{"compound": "CrTl3Na3O8", "space_group": "R-3m, No. 166", "method": "r²SCAN shifted to the HSE06 gap", "calculated onset above band gap [eV]": 0.32, "onset of direct absorption at 10 per μm [eV]": 2.95, "direct absorption at 589 nm [per μm]": 3.2, "efficiency of an ideal solar cell 0.5 μm thick by direct absorption [%]": 16.7}
{"compound": "AgBSe2", "space_group": "P-1, No. 2", "method": "r²SCAN+rVV10 shifted to the HSE06 gap", "calculated onset above band gap [eV]": 0.31, "onset of direct absorption at 10 per μm [eV]": 2.79, "direct absorption at 589 nm [per μm]": 0.00, "efficiency of an ideal solar cell 0.5 μm thick by direct absorption [%]": 12.9}
{"compound": "CuKSeBr6", "space_group": "C2, No. 5", "method": "r²SCAN+rVV10 shifted to the HSE06 gap", "calculated onset above band gap [eV]": 0.04, "onset of direct absorption at 10 per μm [eV]": 2.00, "direct absorption at 589 nm [per μm]": 30, "efficiency of an ideal solar cell 0.5 μm thick by direct absorption [%]": 23.9}
{"compound": "RbTl3Br6", "space_group": "P21/c", "method": "r²SCAN+rVV10 shifted to the HSE06 gap", "calculated onset above band gap [eV]": 0.10, "onset of direct absorption at 10 per μm [eV]": 2.49, "direct absorption at 589 nm [per μm]": 0.00, "efficiency of an ideal solar cell 0.5 μm thick by direct absorption [%]": 14.0}